r2SCAN run on NaInSn2 (space group P212121) finished: electronic dielectric permittivity εel (r2SCAN meta-GGA) = 21.08
r2SCAN run on CaAlSiO4F (space group C2/c) finished: electronic dielectric permittivity εel (r2SCAN meta-GGA) = 2.78
r2SCAN run on ordered AlSb0.75As0.25 (space group P-43m) finished: electronic dielectric permittivity εel (r2SCAN meta-GGA) = 9.79
r2SCAN run on AgCd2GaTe4 (space group I-42m) finished: electronic dielectric permittivity εel (r2SCAN meta-GGA) = 8.51
r2SCAN run on CuAu-I ordered In0.5Ga0.5As (space group P-4m2) finished: electronic dielectric permittivity εel (r2SCAN meta-GGA) = 12.61
r2SCAN run on KAlSb4 (space group Pnma) finished: electronic dielectric permittivity εel (r2SCAN meta-GGA) = 11.21
r2SCAN run on beta-silicon triboride finished: electronic dielectric permittivity εel (r2SCAN meta-GGA) = 10.35
r2SCAN run on Cs2ZrO3 (space group Cmcm) finished: electronic dielectric permittivity εel (r2SCAN meta-GGA) = 3.33
r2SCAN run on SrZn2Te3 (space group Cc) finished: electronic dielectric permittivity εel (r2SCAN meta-GGA) = 7.08
r2SCAN run on In2GeTe (space group I-42d) finished: electronic dielectric permittivity εel (r2SCAN meta-GGA) = 14.20
r2SCAN run on orthorhombic arsenic pentoxide finished: electronic dielectric permittivity εel (r2SCAN meta-GGA) = 3.38
r2SCAN run on Ba6ThO8 (space group Fm-3m) finished: electronic dielectric permittivity εel (r2SCAN meta-GGA) = 3.57
r2SCAN run on CsCuZrS3 (space group Cmcm) finished: electronic dielectric permittivity εel (r2SCAN meta-GGA) = 7.00
r2SCAN run on InTa7O19 (space group P-6c2) finished: electronic dielectric permittivity εel (r2SCAN meta-GGA) = 5.21
r2SCAN run on KCu2NbSe4 (space group Ama2) finished: electronic dielectric permittivity εel (r2SCAN meta-GGA) = 5.66
r2SCAN run on HgNi7C32O32 (space group R3) finished: electronic dielectric permittivity εel (r2SCAN meta-GGA) = 2.53